Rh2Co3Ni (space group C2/m); PBEsol+DMFT; largest local d moment surviving at long times in the paramagnet 0.991 Bohr magnetons; largest instantaneous d-electron local moment 1.712 Bohr magnetons; mass enhancement m*/m 2.233